{"formula": "Ti4MoN4", "sg": "I4/m", "xc": "DFT (PBEsol)", "phonon-limited resistivity along the most conductive direction at 300 K [μΩ-cm]": 20.74, "ρ_max/ρ_min over crystal directions": 2.66, "phonon contribution to the electrical resistivity at 77 K (Ziman formula) [μΩ-cm]": 1.75, "relative temperature coefficient of the electron-phonon resistivity, d(ln ρ)/dT, at 300 K [% per K]": 0.458, "τ_Drude(300 K) [fs]": 12.7, "PBEsol plasma energy [eV]": 3.84}
{"formula": "LaPt", "sg": "Cmcm", "xc": "DFT (r2SCAN)", "phonon-limited resistivity along the most conductive direction at 300 K [μΩ-cm]": 13.75}
{"formula": "Zr4SiN2", "sg": "Cmcm", "xc": "DFT (r2SCAN)", "phonon-limited resistivity along the most conductive direction at 300 K [μΩ-cm]": 45.02}
{"formula": "Sc2BiO", "sg": "P4/nmm", "xc": "DFT (PBEsol)", "phonon-limited resistivity along the most conductive direction at 300 K [μΩ-cm]": 27.47, "ρ_max/ρ_min over crystal directions": 13.68, "phonon contribution to the electrical resistivity at 77 K (Ziman formula) [μΩ-cm]": 5.28, "relative temperature coefficient of the electron-phonon resistivity, d(ln ρ)/dT, at 300 K [% per K]": 0.386, "τ_Drude(300 K) [fs]": 11.6, "PBEsol plasma energy [eV]": 3.26}
{"formula": "Ti2CuSi4", "sg": "Cmcm", "xc": "DFT (PBEsol)", "phonon-limited resistivity along the most conductive direction at 300 K [μΩ-cm]": 21.96, "ρ_max/ρ_min over crystal directions": 3.84, "phonon contribution to the electrical resistivity at 77 K (Ziman formula) [μΩ-cm]": 2.02, "relative temperature coefficient of the electron-phonon resistivity, d(ln ρ)/dT, at 300 K [% per K]": 0.429, "τ_Drude(300 K) [fs]": 20.6, "PBEsol plasma energy [eV]": 2.78}
{"formula": "Tb3Cu4Sn2Ge2", "sg": "Immm", "xc": "DFT (r2SCAN)", "phonon-limited resistivity along the most conductive direction at 300 K [μΩ-cm]": 12.26}
{"formula": "Ti2PbSi3", "sg": "Pmmn", "xc": "DFT (PBEsol)", "phonon-limited resistivity along the most conductive direction at 300 K [μΩ-cm]": 32.04, "ρ_max/ρ_min over crystal directions": 3.07, "phonon contribution to the electrical resistivity at 77 K (Ziman formula) [μΩ-cm]": 5.07, "relative temperature coefficient of the electron-phonon resistivity, d(ln ρ)/dT, at 300 K [% per K]": 0.392, "τ_Drude(300 K) [fs]": 17.0, "PBEsol plasma energy [eV]": 2.61}
{"formula": "NbVSi4", "sg": "P2", "xc": "DFT (r2SCAN)", "phonon-limited resistivity along the most conductive direction at 300 K [μΩ-cm]": 28.13}
{"formula": "rammelsbergite (NiAs2)", "sg": "Pnnm", "xc": "DFT (PBEsol)", "phonon-limited resistivity along the most conductive direction at 300 K [μΩ-cm]": 14.59, "ρ_max/ρ_min over crystal directions": 1.24, "phonon contribution to the electrical resistivity at 77 K (Ziman formula) [μΩ-cm]": 2.28, "relative temperature coefficient of the electron-phonon resistivity, d(ln ρ)/dT, at 300 K [% per K]": 0.371, "τ_Drude(300 K) [fs]": 15.2, "PBEsol plasma energy [eV]": 4.49}
{"formula": "ScMg8", "sg": "Cmcm", "case": "spin-orbit: if heavy", "xc": "DFT (r2SCAN)", "phonon-limited resistivity along the most conductive direction at 300 K [μΩ-cm]": 15.40, "ρ_max/ρ_min over crystal directions": 1.13, "electrical resistivity due to phonon scattering at 77 K in the Ziman approximation, using r2SCAN with any correction for spin-orbit interaction [μΩ-cm]": 2.14, "temperature coefficient of the phonon-limited resistivity at 300 K (r2SCAN, with any spin-orbit correction) [% per K]": 0.374, "electron Drude lifetime τD at T = 300 K from r2SCAN, with spin–orbit correction if any [fs]": 17.8, "r2SCAN plasma energy including any spin-orbit correction [eV]": 4.09}
{"formula": "Ti6ON2", "sg": "P-31m", "xc": "DFT (PBEsol)", "phonon-limited resistivity along the most conductive direction at 300 K [μΩ-cm]": 51.72, "ρ_max/ρ_min over crystal directions": 1.62, "phonon contribution to the electrical resistivity at 77 K (Ziman formula) [μΩ-cm]": 6.12, "relative temperature coefficient of the electron-phonon resistivity, d(ln ρ)/dT, at 300 K [% per K]": 0.423, "τ_Drude(300 K) [fs]": 6.9, "PBEsol plasma energy [eV]": 3.21}
{"formula": "Ti8C5", "sg": "R-3m", "xc": "DFT (r2SCAN)", "phonon-limited resistivity along the most conductive direction at 300 K [μΩ-cm]": 40.80}
{"formula": "Y2BC2", "sg": "I4/mmm", "xc": "DFT (PBEsol)", "phonon-limited resistivity along the most conductive direction at 300 K [μΩ-cm]": 15.22, "ρ_max/ρ_min over crystal directions": 3.78, "phonon contribution to the electrical resistivity at 77 K (Ziman formula) [μΩ-cm]": 2.80, "relative temperature coefficient of the electron-phonon resistivity, d(ln ρ)/dT, at 300 K [% per K]": 0.441, "τ_Drude(300 K) [fs]": 9.9, "PBEsol plasma energy [eV]": 4.07}
{"formula": "Nb5Se2S2", "sg": "C2/m", "xc": "DFT (PBEsol)", "phonon-limited resistivity along the most conductive direction at 300 K [μΩ-cm]": 53.21, "ρ_max/ρ_min over crystal directions": 1.67, "phonon contribution to the electrical resistivity at 77 K (Ziman formula) [μΩ-cm]": 10.17, "relative temperature coefficient of the electron-phonon resistivity, d(ln ρ)/dT, at 300 K [% per K]": 0.371, "τ_Drude(300 K) [fs]": 7.3, "PBEsol plasma energy [eV]": 3.07}
{"formula": "Nb2B3", "sg": "Cmcm", "xc": "DFT (r2SCAN)", "phonon-limited resistivity along the most conductive direction at 300 K [μΩ-cm]": 8.97}
{"formula": "ZrNi4P2", "sg": "P42/mnm", "xc": "DFT (r2SCAN)", "phonon-limited resistivity along the most conductive direction at 300 K [μΩ-cm]": 36.87}
{"formula": "Y3Se2S2", "sg": "C2/m", "xc": "DFT (r2SCAN)", "phonon-limited resistivity along the most conductive direction at 300 K [μΩ-cm]": 36.75}
{"formula": "Ti4CuGa3Ge2", "sg": "P2/m", "case": "spin-orbit: if heavy", "xc": "DFT (r2SCAN)", "phonon-limited resistivity along the most conductive direction at 300 K [μΩ-cm]": 30.00, "ρ_max/ρ_min over crystal directions": 1.72, "electrical resistivity due to phonon scattering at 77 K in the Ziman approximation, using r2SCAN with any correction for spin-orbit interaction [μΩ-cm]": 5.36, "temperature coefficient of the phonon-limited resistivity at 300 K (r2SCAN, with any spin-orbit correction) [% per K]": 0.372, "electron Drude lifetime τD at T = 300 K from r2SCAN, with spin–orbit correction if any [fs]": 10.6, "r2SCAN plasma energy including any spin-orbit correction [eV]": 3.45}
{"formula": "Hf5TaC6", "sg": "C2/m", "xc": "DFT (PBEsol)", "phonon-limited resistivity along the most conductive direction at 300 K [μΩ-cm]": 13.05, "ρ_max/ρ_min over crystal directions": 1.07, "phonon contribution to the electrical resistivity at 77 K (Ziman formula) [μΩ-cm]": 1.25, "relative temperature coefficient of the electron-phonon resistivity, d(ln ρ)/dT, at 300 K [% per K]": 0.493, "τ_Drude(300 K) [fs]": 16.5, "PBEsol plasma energy [eV]": 4.69}
{"formula": "AuAl", "sg": "P21/m", "xc": "DFT (PBEsol)", "phonon-limited resistivity along the most conductive direction at 300 K [μΩ-cm]": 7.13, "ρ_max/ρ_min over crystal directions": 2.24, "phonon contribution to the electrical resistivity at 77 K (Ziman formula) [μΩ-cm]": 2.12, "relative temperature coefficient of the electron-phonon resistivity, d(ln ρ)/dT, at 300 K [% per K]": 0.354, "τ_Drude(300 K) [fs]": 11.5, "PBEsol plasma energy [eV]": 6.32}
{"formula": "B11 ZrAg", "sg": "P4/nmm", "xc": "DFT (PBEsol)", "phonon-limited resistivity along the most conductive direction at 300 K [μΩ-cm]": 13.94, "ρ_max/ρ_min over crystal directions": 1.13, "phonon contribution to the electrical resistivity at 77 K (Ziman formula) [μΩ-cm]": 2.45, "relative temperature coefficient of the electron-phonon resistivity, d(ln ρ)/dT, at 300 K [% per K]": 0.357, "τ_Drude(300 K) [fs]": 16.0, "PBEsol plasma energy [eV]": 4.60}
{"formula": "Zr2AgCd", "sg": "P4mm", "xc": "DFT (r2SCAN)", "phonon-limited resistivity along the most conductive direction at 300 K [μΩ-cm]": 21.08}
{"formula": "HfZr3N4", "sg": "Pm-3m", "xc": "DFT (PBEsol)", "phonon-limited resistivity along the most conductive direction at 300 K [μΩ-cm]": 10.85, "ρ_max/ρ_min over crystal directions": 1.00, "phonon contribution to the electrical resistivity at 77 K (Ziman formula) [μΩ-cm]": 0.99, "relative temperature coefficient of the electron-phonon resistivity, d(ln ρ)/dT, at 300 K [% per K]": 0.434, "τ_Drude(300 K) [fs]": 5.7, "PBEsol plasma energy [eV]": 8.93}
{"formula": "Pr2GeAs", "sg": "Cmcm", "xc": "DFT (r2SCAN)", "phonon-limited resistivity along the most conductive direction at 300 K [μΩ-cm]": 49.17}
{"formula": "Y2Ni3In5", "sg": "Cmc21", "xc": "DFT (r2SCAN)", "phonon-limited resistivity along the most conductive direction at 300 K [μΩ-cm]": 20.31}
{"formula": "Zr5N6", "sg": "C2/m", "xc": "DFT (PBEsol)", "phonon-limited resistivity along the most conductive direction at 300 K [μΩ-cm]": 28.85, "ρ_max/ρ_min over crystal directions": 1.31, "phonon contribution to the electrical resistivity at 77 K (Ziman formula) [μΩ-cm]": 2.40, "relative temperature coefficient of the electron-phonon resistivity, d(ln ρ)/dT, at 300 K [% per K]": 0.457, "τ_Drude(300 K) [fs]": 6.9, "PBEsol plasma energy [eV]": 4.63}
{"formula": "NiPdSi2", "sg": "P21/m", "xc": "DFT (PBEsol)", "phonon-limited resistivity along the most conductive direction at 300 K [μΩ-cm]": 14.07, "ρ_max/ρ_min over crystal directions": 1.12, "phonon contribution to the electrical resistivity at 77 K (Ziman formula) [μΩ-cm]": 2.04, "relative temperature coefficient of the electron-phonon resistivity, d(ln ρ)/dT, at 300 K [% per K]": 0.377, "τ_Drude(300 K) [fs]": 12.7, "PBEsol plasma energy [eV]": 5.12}
{"formula": "α-ThSi2-type LaGe2", "sg": "I41/amd", "xc": "DFT (PBEsol)", "phonon-limited resistivity along the most conductive direction at 300 K [μΩ-cm]": 25.43, "ρ_max/ρ_min over crystal directions": 1.81, "phonon contribution to the electrical resistivity at 77 K (Ziman formula) [μΩ-cm]": 7.21, "relative temperature coefficient of the electron-phonon resistivity, d(ln ρ)/dT, at 300 K [% per K]": 0.348, "τ_Drude(300 K) [fs]": 6.9, "PBEsol plasma energy [eV]": 4.44}
{"formula": "Li2Cd5", "sg": "C2/c", "xc": "DFT (r2SCAN)", "phonon-limited resistivity along the most conductive direction at 300 K [μΩ-cm]": 9.95}
{"formula": "VRu4Ga3", "sg": "I4/mmm", "xc": "DFT (r2SCAN)", "phonon-limited resistivity along the most conductive direction at 300 K [μΩ-cm]": 17.87}
{"formula": "Sc3Cu4Si4", "sg": "Immm", "xc": "DFT (r2SCAN)", "phonon-limited resistivity along the most conductive direction at 300 K [μΩ-cm]": 11.79}
{"formula": "Zr4RhSi", "sg": "P4/mcc", "xc": "DFT (r2SCAN)", "phonon-limited resistivity along the most conductive direction at 300 K [μΩ-cm]": 70.77}